| Compound | Space group | Case | Method | Ead of C using r²SCAN [eV] | Ead of O using r²SCAN [eV] | E_ads(C) − E_ads(O) (r2SCAN) [eV] |
|---|---|---|---|---|---|---|
| Mo1 Nb1 | Pm-3m, cubic | (100) surface plane, slab: large | DFT-r2SCAN | 0.70 | -2.11 | 2.814 |